Computed values

When dissolved Li in OsAl (space group Pm-3m) (rich limits set by the pure elements or spontaneous vacancies, ignoring other compounds) is calculated with PBEsol on r2SCAN geometries (remark: the same calculation in r2SCAN missed its lab check; this route is in doubt), the equilibrium activation energy of diffusion by Os vacancies, from its most stable site (Os-rich) is 4.14 eV, the equilibrium activation energy of diffusion by Al vacancies, from its most stable site (Os-rich) is 6.52 eV, the equilibrium activation energy of diffusion by Os vacancies, from its most stable site (Al-rich) is 3.43 eV and the equilibrium activation energy of diffusion by Al vacancies, from its most stable site (Al-rich) is 8.64 eV.